Simulation summary

Compound & Case & Theory & Remark & Energy of reaction for ligand uptake [eV] \\
\hline
GaN(0001) with three F for every four top Ga atoms & reaction Ga(OCH3)2* + F* + Si(CH3)3(OCH3)(g) → Ga(OCH3)3* + SiF(CH3)3(g) at a top Ga atom (originally bonded to 3 N and 3 F), lateral cell area of 1.40 nm² & ωB97M-V//r2SCAN+rVV10 & not checked against measurements; a state may be metastable; the polar slab has an unscreened field & -0.55 \\
CuCl surface with (110) orientation & reaction Cu* + PEt3(g) → Cu(PEt3)* at a top Cu atom (originally bonded to 3 Cl), lateral cell area of 1.60 nm² & rev-vdW-DF2//r2SCAN+rVV10 & not checked against measurements; the whole slab distorted, so it may not be the real surface & -1.62 \\
α-AlF3(01-12) at its sixfold site & reaction AlH2* + F* + SiH4(g) → AlH3* + SiH3F(g) at a top Al atom (originally bonded to 6 F), 1.92 nm² cell & HSE06-D3(BJ)//r2SCAN+rVV10 & not checked against measurements & 1.05 \\
clean α-Al$_{2}$O$_{3}$(0001) & reaction AlCl3* + PEt3(g) → AlCl3(PEt3)* at a top Al atom (originally bonded to 3 O), lateral cell area of 1.37 nm² & RPBE//r2SCAN+rVV10 & not checked against measurements; a state may be metastable & 2.01 \\